Formula, Case, Functional, Remark, Result
α-stannous oxide, "point defect Na_Sn, Δμi = 0 for all elements, relative to the elemental phases", HSE, an unsure finite-size correction; not checked against measurements, formation energy with the Fermi level at midgap -1.23 eV; defect charge state q (EF at midgap) -1 e; defect formation energy at the valence band maximum (q = -1) -1.05 eV
amorphous oxide with a metal composition of In:Ga:Zn = 4:2:3, "O atom (bonded to 1 In, 1 Ga and 1 Zn; 3.28 Å from the defect) at an O vacancy holding one H (charge -1; as H on metal; the missing O was bonded to 2 In and 1 Zn; nearest metals In at 1.7 Å, In at 2.1 Å, Zn at 2.1 Å, In at 3.4 Å and In at 3.5 Å)", r²SCAN, "such values missed their lab check; a learned potential made the glass; metals trap two of the electrons, and in HSE06 such forms are almost never as stable as charge +1", ¹⁷O C_Q 4.19 MHz; quadrupolar asymmetry 0.81
reaction GeH3(OH)(g) + e⁻ → GeH2(OH)(g) + H⁻(g), -, r2SCAN-D4//ωB97X-D3(BJ), not checked against measurements, thermochemical threshold at 0 K 2.70 eV
the gas-phase dissociation Ge(SiMe3)Cl3 → GeCl3 + SiMe3, -, PBE0-D3(BJ)//ωB97X-D3(BJ), not checked against measurements, 0 K bond dissociation energy 3.32 eV